Calculations on trigonal BaPdRhO6 [P312, no. 149] (temp. 300 K) with DFT-r2SCAN yield a lattice thermal conductivity (a) of 6.8 W/(m K), a lattice thermal conductivity (b) of 6.8 W/(m K) and a lattice thermal conductivity (c) of 2.9 W/(m K).